* Si(100)-(2×1) with two H atoms per dimer, one at each end, B atom (bonded to 4 H, and to Si of the surface) of intact adsorbed BH3, surface coverage 0.85 nm⁻²: PBEsol ΔSCF on r2SCAN+rVV10 geometries (remark: not checked against measurements) B 1s chemical shift referenced to the boron atom bonded to 3 H in the free BH$_3$ molecule -5.05 eV